LAK on r2SCAN geometries predicts that an O atom (neighbours Ga at 1.90 Å (which has 4 O), Ga at 1.92 Å (4 O), Ga at 1.97 Å (5 O); 2.55 Å from the defect) at an O vacancy (charge +1; the missing O was bonded to 3 Ga; nearest metals Ga at 1.7 Å, Ga at 1.9 Å, Ga at 2.1 Å, Ga at 3.0 Å and Ga at 3.5 Å) in amorphous Ga2O3 (remark: not checked against measurements; a learned potential made the glass; this form is never the stable one in HSE06) has a ¹⁷O isotropic hyperfine coupling constant of -88.0 MHz, an oxygen-17 principal hyperfine parameter A of smallest magnitude of -79.0 MHz, a principal ¹⁷O hyperfine coupling constant of intermediate magnitude of -80.0 MHz and a ¹⁷O HFC tensor principal value of greatest magnitude of -105 MHz. LAK on r2SCAN geometries predicts that an O atom (neighbours Zn at 1.90 Å (which has 2 O), Zn at 2.08 Å (4 O), Zn at 2.12 Å (4 O), Zn at 2.18 Å (4 O), Zn at 2.23 Å (5 O); 3.05 Å from the defect) at an O vacancy (charge +1; the missing O was bonded to 1 Ga and 3 Zn; nearest metals Zn at 1.7 Å, Zn at 2.0 Å, Zn at 2.6 Å, Ga at 2.7 Å and Ga at 3.4 Å) in In-Ga-Zn oxide (amorphous, 1:3:6 metal atomic ratio) (remark: not checked against measurements; a learned potential made the glass; this form is never the stable one in HSE06) has a ¹⁷O isotropic hyperfine coupling constant of -45.2 MHz, an oxygen-17 principal hyperfine parameter A of smallest magnitude of -34.5 MHz, a principal ¹⁷O hyperfine coupling constant of intermediate magnitude of -35.0 MHz and a ¹⁷O HFC tensor principal value of greatest magnitude of -66.0 MHz. HSE06 on r2SCAN geometries gives an O atom (neighbours Ga at 1.82 Å (which has 3 O), Ga at 1.85 Å (4 O), Zn at 1.97 Å (4 O); 2.85 Å from the defect) at an O vacancy (charge +1; the missing O was bonded to 1 In, 1 Ga and 1 Zn; nearest metals Ga at 1.7 Å, Zn at 2.1 Å, In at 2.4 Å, Zn at 3.0 Å and Ga at 3.5 Å) in amorphous InGaZnO4 (remark: not checked against measurements; a learned potential made the glass; this form is never the stable one in HSE06) a ¹⁷O isotropic hyperfine coupling constant of -40.7 MHz, an oxygen-17 principal hyperfine parameter A of smallest magnitude of -30.7 MHz, a principal ¹⁷O hyperfine coupling constant of intermediate magnitude of -31.3 MHz and a ¹⁷O HFC tensor principal value of greatest magnitude of -60.0 MHz. HSE06 on r2SCAN geometries gives an O atom (neighbours Ga at 1.84 Å (which has 3 O), Zn at 1.88 Å (4 O), Zn at 1.88 Å (4 O); 3.22 Å from the defect) at an O vacancy holding one H (charge 0; as H on metal; the missing O was bonded to 3 Ga; nearest metals Ga at 1.7 Å, Ga at 1.9 Å, Ga at 2.1 Å, Zn at 2.6 Å and Zn at 3.4 Å) in amorphous oxide of Ga and Zn in the atomic ratio 1:2 (remark: not checked against measurements; a learned potential made the glass; it may ionize in a larger cell; this form is never the stable one in HSE06) a ¹⁷O isotropic hyperfine coupling constant of -49.1 MHz, an oxygen-17 principal hyperfine parameter A of smallest magnitude of -37.5 MHz, a principal ¹⁷O hyperfine coupling constant of intermediate magnitude of -37.7 MHz and a ¹⁷O HFC tensor principal value of greatest magnitude of -72.2 MHz.